First-principles data

Calculations on Al₂As₃In₆N₅ (Cm) with PET-OMat-S (machine-learned potential) (remark: without LO-TO splitting) yield a top optical phonon of 634 cm-1. Calculations on As₂W (C2/m) with PET-OMat-S (machine-learned potential) (remark: without LO-TO splitting) yield a top optical phonon of 294 cm-1.